First-principles data

Bi₂STeI₂ (Pm), sheet, 2-layer by rVV10 → average electron effective mass 0.22 m₀
Sn2SiSe4 (Cm) by TASK → average electron effective mass 0.54 m₀
LiScPdSn (F4̄3m) by DFT-LDA (remark: doubtful) → average electron effective mass 1.11 m₀
Sr₅PbTe₆ (P3̄1m) by mBJ → average electron effective mass 0.95 m₀
RbNaHg2Br6 (R-3) by HSE06 hybrid DFT → average electron effective mass 0.49 m₀
monoclinic NaN₃ by BLYP+D3 → average electron effective mass 0.99 m₀
ZrS2 (R-3m), sheet, 1 layer by N12 → average electron effective mass 0.53 m₀
Mn3Al3SiGe2 (Fmm2) by SCAN → average electron effective mass 1.01 m₀
W3Se3S2Te (Cm) by GFN1-xTB (tight binding) (remark: doubtful: it relaxed to a cell whose proportions differ from the given one's by over 8%) → average electron effective mass 0.52 m₀
InRhBr₆ (C2) by r2SCAN+rVV10 → average electron effective mass 2.13 m₀
CaYAsS (R3m) by AM05 (remark: doubtful) → average electron effective mass 0.28 m₀
Y₂Sc₅N₇ (C2/m) by HISS+SOC (remark: doubtful) → average electron effective mass 0.28 m₀
ScOI (C2/m), sheet, 2-layer by rVV10 → average electron effective mass 1.19 m₀
MgSeO4 (I-4) by vdW-DF3-opt1 → average electron effective mass 0.67 m₀
HBiSe₂O₆ (Cc), sheet, 3-layer by rVV10 → average electron effective mass 2.25 m₀
Fr₂TeS₂ (Cmc2₁) by r2SCAN meta-GGA → average electron effective mass 0.59 m₀
KLi₂As (R3̄m) by r2SCAN meta-GGA → average electron effective mass 0.23 m₀
KCaSbI₆ (P312) by AM05 → average electron effective mass 1.35 m₀
W2S3Se (Cm) by rev-vdW-DF2 (remark: doubtful) → average electron effective mass 0.53 m₀
Rb3Na2AuSb2 (R-3m) by r2SCAN+D4 → average electron effective mass 0.21 m₀
Sr₃In₂As₄ (C2/m) by HSE12s → average electron effective mass 0.33 m₀
In₅AsP₃Sb (P1) by r2SCAN meta-GGA → average electron effective mass 0.04 m₀
Y₂BiSbO₈ (Cmmm) by DFT-LDA (remark: doubtful: the gap is so narrow that the bands may be inverted) → average electron effective mass 0.27 m₀
Cs2TeCl4I2 (I4/mmm) by r2SCAN+D3(BJ)-ATM → average electron effective mass 0.39 m₀
Sr₂ZrPbO₆ (R3) by DFT (PBEsol) → average electron effective mass 0.50 m₀
CdSn₅Se₆ (C2/m) by LAK → average electron effective mass 0.21 m₀
stannite Cu₂CdGeS₄ by DFT (PBEsol) → average electron effective mass 0.08 m₀
Zn₃SSeTe (Imm2) by r2SCAN+D3(BJ) → average electron effective mass 0.15 m₀
Sr₄PbS₅ (I4/mmm) by DFT (PBEsol) → average electron effective mass 0.21 m₀
La₂AgP₂O (C2/m) by HISS+SOC → average electron effective mass 0.33 m₀
LaZnPS (R3̄m) by r2SCAN meta-GGA → average electron effective mass 0.22 m₀
InGa₃TeSe₂S (Pm) by r2SCAN+D3(BJ) → average electron effective mass 0.18 m₀